Relaxed structures from a DFT study of gaseous ScCl2(NHtBu); name: (tert-butylamido)dichloroscandium

They can include metastable forms and fragments. An ion may have rearranged or come apart. Learned potentials proposed many of the starting structures.

The neutral form of ScCl2(NHtBu) (4 C, 2 Cl, 10 H, 1 N and 1 Sc atoms, singlet), relaxed in ωB97X-D3(BJ):
18
pbc="F F F"
Sc 2 -0.644 1.774
Cl 0.973 -2.095 3.249
Cl 4.211 -0.002 1.894
C -0.201 -0.433 -1.738
C -0.261 0.148 -0.318
C -0.807 1.583 -0.362
C -1.157 -0.724 0.565
N 1.088 0.158 0.266
H 0.19 -1.463 -1.716
H -1.2 -0.449 -2.202
H 0.463 0.171 -2.378
H -1.82 1.608 -0.796
H -0.853 2.009 0.652
H -0.158 2.228 -0.976
H -2.183 -0.758 0.167
H -0.779 -1.758 0.616
H -1.207 -0.329 1.593
H 1.703 0.751 -0.291

The cation of ScCl2(NHtBu) (4 C, 2 Cl, 10 H, 1 N and 1 Sc atoms, charge +1, doublet), relaxed in ωB97X-D3(BJ):
18
pbc="F F F"
Sc -1.877 -1.121 1.225
Cl -1.513 -3.269 1.716
Cl -3.504 0.214 1.973
C 0.184 1.61 -0.861
C 0.241 0.161 -0.334
C 0.36 0.135 1.203
C 1.396 -0.625 -0.991
N -1.004 -0.499 -0.674
H -0.658 2.165 -0.421
H 1.121 2.121 -0.594
H 0.087 1.622 -1.957
H -0.452 0.714 1.699
H 0.45 -0.901 1.603
H 1.28 0.627 1.546
H 2.348 -0.145 -0.721
H 1.303 -0.612 -2.087
H 1.419 -1.67 -0.647
H -1.182 -0.527 -1.679

The anion of ScCl2(NHtBu) (4 C, 2 Cl, 10 H, 1 N and 1 Sc atoms, charge -1, doublet), relaxed in ωB97X-D3(BJ):
18
pbc="F F F"
Sc -0.248 2.805 -0.346
Cl -0.776 4.555 1.233
Cl 0.173 3.121 -2.706
C 1.186 -1.012 0.961
C 0.018 -0.421 0.147
C 0.386 -0.437 -1.343
C -1.235 -1.293 0.366
N -0.236 0.956 0.534
H 1.405 -2.057 0.676
H 0.947 -0.995 2.039
H 2.091 -0.404 0.808
H 1.279 0.182 -1.526
H 0.593 -1.462 -1.696
H -0.433 -0.018 -1.948
H -1.068 -2.344 0.067
H -1.527 -1.282 1.43
H -2.077 -0.887 -0.218
H -0.477 0.992 1.522

The neutral form of ScCl(NHtBu) (4 C, 1 Cl, 10 H, 1 N and 1 Sc atoms, doublet), relaxed in ωB97X-D3(BJ):
17
pbc="F F F"
Sc -1.963 1.195 -1.063
Cl -3.376 2.494 -2.396
C -1.062 -0.322 0.759
C 0.276 -0.079 0.023
C 1.262 0.581 0.999
C 0.83 -1.434 -0.447
N -0.021 0.797 -1.11
H -1.488 0.626 1.165
H -1.805 -0.841 0.108
H -0.944 -0.976 1.633
H 0.862 1.542 1.358
H 1.478 -0.064 1.868
H 2.214 0.786 0.484
H 1.039 -2.11 0.399
H 0.119 -1.924 -1.13
H 1.772 -1.279 -0.998
H 0.806 1.007 -1.651

The cation of ScCl(NHtBu) (4 C, 1 Cl, 10 H, 1 N and 1 Sc atoms, charge +1, singlet), relaxed in ωB97X-D3(BJ):
17
pbc="F F F"
Sc -2.06 0.204 1.296
Cl -3.695 1.306 2.351
C -0.357 -1.307 0.315
C 0.204 0.069 -0.142
C 0.245 0.104 -1.673
C 1.599 0.26 0.461
N -0.717 1.114 0.367
H -1.352 -1.555 -0.128
H 0.287 -2.124 -0.036
H -0.365 -1.443 1.424
H 0.919 -0.671 -2.069
H -0.758 -0.048 -2.104
H 0.616 1.081 -2.016
H 2.003 1.241 0.168
H 2.296 -0.512 0.101
H 1.568 0.222 1.561
H -0.436 2.058 0.126

The anion of ScCl(NHtBu) (4 C, 1 Cl, 10 H, 1 N and 1 Sc atoms, charge -1, singlet), relaxed in ωB97X-D3(BJ):
17
pbc="F F F"
Sc -1.43 1.603 -2.203
Cl -3.78 1.519 -1.823
C 0.95 -1.377 -0.325
C 0.253 -0.057 0.057
C 1.128 0.701 1.073
C -1.107 -0.37 0.696
N 0.014 0.757 -1.123
H 1.126 -2.02 0.557
H 0.331 -1.929 -1.05
H 1.924 -1.173 -0.8
H 0.638 1.647 1.354
H 2.106 0.949 0.626
H 1.31 0.106 1.986
H -1.751 -0.906 -0.019
H -0.992 -0.991 1.602
H -1.624 0.563 0.972
H 0.903 0.977 -1.581
